When the band of the umbrella of SiH3 bonded to Ge (2 modes per cell) at the reacting site after the step Si2H6(g) → SiH3* + SiH3* (at the two atoms of one dimer (bare Ge and bare Ge)) on Si (001) (2×1 phase, H-capped elsewhere) (2.4 nm² cell) is calculated with DFT-PBEsol (remark: not checked against measurements; the product may have lower forms), the infrared intensity per cell for polarization perpendicular to the surface is 190 km/mol.
We ran DFT-PBEsol on the band of the Hf-N stretch of N bonded to two C and Hf (mixed with the rock of CH3 bonded to C; 2 modes per cell) at the reacting site after the step O-H* + O-Hf(NEtMe)3* → (O)2Hf(NEtMe)2* + HNEtMe (earlier: Hf(NEtMe)4 binds at O-H and loses NEtMe as HNEtMe) on amorphous SiO2 with 4.1 OH/nm² (1.5 nm² cell) (remark: not checked against measurements; one small patch, and a learned potential made the glass; the product may have lower forms; rough, from few k-points) and found that its sum of the two in-plane components of the infrared intensity per cell is 38 km/mol.